HZO [Pc, monoclinic], hydrogen interstitial defect complexed with fluorine replacing oxygen, at an O site coordinated by 1 Hf and 2 Zr (mean distance 2.11 Å), magnetic moment 1 μB in charge state +1 and 0 μB in charge state 0, metastable configuration in charge state 0 by r2SCAN meta-GGA (remark: one charge is never the lowest (negative U); the host also self-traps holes; such energies were too low in their lab check) -> vertical emission energy if radiative (hole capture at charge 0) 3.14 eV
B3 aluminum arsenide, aluminum antisite on the arsenic site, spin state with total moment 3 μB for defect charge +1 and 2 μB for defect charge 0 by r2SCAN meta-GGA (remark: such energies were too low in their lab check) -> vertical emission energy if radiative (electron capture at charge +1) 1.00 eV, vertical photoionization energy (electron release from charge 0) 1.54 eV, vertical emission energy if radiative (hole capture at charge 0) 0.27 eV, vertical photoionization energy (hole release from charge +1) 0.81 eV
monoclinic zirconium dioxide [P2$_{1}$/c, monoclinic], carbon interstitial defect, spin state with total moment 0 μB for defect charge +2 and 1 μB for defect charge +1 by DD-r2SCAN (remark: one charge is never the lowest (negative U); the host also self-traps holes; such values missed their lab check) -> vertical emission energy if radiative (hole capture at charge +1) 2.31 eV, vertical photoionization energy (hole release from charge +2) 5.31 eV
diamond cubic silicon [Fd-3m, cubic], substitutional oxygen, spin state with total moment 1 μB for defect charge +1 and 0 μB for defect charge 0 by DD-r2SCAN (remark: it has rearranged away from the named sites; a lower electronic state was found; such values missed their lab check) -> vertical emission energy if radiative (electron capture at charge +1) 0.76 eV, vertical photoionization energy (hole release from charge +1) 0.39 eV
α-quartz silica, copper interstitial defect complexed with carbon replacing oxygen, total magnetization (μB): 1 for q = -2, 0 for q = -3, metastable minimum for q = -2 by HISS (remark: one charge is never the lowest (negative U); an unsure charge correction; such values missed their lab check) -> vertical emission energy if radiative (electron capture at charge -2) 1.11 eV, vertical photoionization energy (electron release from charge -3) 3.64 eV, vertical emission energy if radiative (hole capture at charge -3) 5.34 eV, vertical photoionization energy (hole release from charge -2) 7.86 eV
zinc-blende gallium phosphide [F-43m, cubic], interstitial phosphorus, spin state with total moment 1 μB for defect charge 0 and 0 μB for defect charge -1 by HISS (remark: such values missed their lab check) -> vertical emission energy if radiative (electron capture at charge 0) 0.70 eV, vertical photoionization energy (electron release from charge -1) 1.41 eV, vertical emission energy if radiative (hole capture at charge -1) 1.13 eV, vertical photoionization energy (hole release from charge 0) 1.85 eV
α-aluminum oxide, mercury replacing aluminum, spin state with total moment 2 μB for defect charge +1 and 1 μB for defect charge 0 by HSE06 hybrid DFT (remark: such energies were too low in their lab check) -> vertical emission energy if radiative (electron capture at charge +1) 5.48 eV, vertical photoionization energy (electron release from charge 0) 7.49 eV, vertical emission energy if radiative (hole capture at charge 0) 0.63 eV, vertical photoionization energy (hole release from charge +1) 2.63 eV
β-silicon nitride, magnesium replacing silicon complexed with hafnium replacing silicon, spin state with total moment 1 μB for defect charge -1 and 0 μB for defect charge -2 by DD-r2SCAN (remark: such values missed their lab check) -> vertical emission energy if radiative (electron capture at charge -1) 3.90 eV, vertical photoionization energy (electron release from charge -2) 5.68 eV, vertical emission energy if radiative (hole capture at charge -2) 1.27 eV, vertical photoionization energy (hole release from charge -1) 3.05 eV
rock-salt magnesium oxide, cadmium replacing magnesium, spin state with total moment 1 μB for defect charge +1 and 0 μB for defect charge 0 by DD-r2SCAN (remark: such values missed their lab check) -> vertical emission energy if radiative (electron capture at charge +1) 6.58 eV, vertical photoionization energy (electron release from charge 0) 8.47 eV, vertical emission energy if radiative (hole capture at charge 0) 0.16 eV, vertical photoionization energy (hole release from charge +1) 2.04 eV
diamond-cubic Ge [Fd-3m], vacancy of Ge next to interstitial Li, net spin 2 μB at charge -1 and 1 μB at charge -2 by HSE06 hybrid DFT (remark: the spin is unsure; less sure for a partly filled level; depends on the cell's size; such energies were too low in their lab check) -> vertical emission energy if radiative (electron capture at charge -1) 0.46 eV, vertical photoionization energy (electron release from charge -2) 0.56 eV, vertical emission energy if radiative (hole capture at charge -2) 0.24 eV, vertical photoionization energy (hole release from charge -1) 0.33 eV
zinc-blende indium phosphide, arsenic replacing indium, spin state with total moment 1 μB for defect charge +1 and 0 μB for defect charge 0 by HISS (remark: such values missed their lab check) -> vertical emission energy if radiative (electron capture at charge +1) 0.39 eV, vertical photoionization energy (electron release from charge 0) 0.80 eV, vertical emission energy if radiative (hole capture at charge 0) 0.93 eV, vertical photoionization energy (hole release from charge +1) 1.34 eV
m-hafnia, vacancy on the oxygen sublattice complexed with barium replacing hafnium, on O bonded to 3 Hf at 2.08 Å on average, magnetization 0 μB per cell at charge 0 and 1 μB per cell at charge -1 by HSE06 hybrid DFT (remark: the host also self-traps holes; such energies were too low in their lab check) -> vertical emission energy if radiative (hole capture at charge -1) 3.39 eV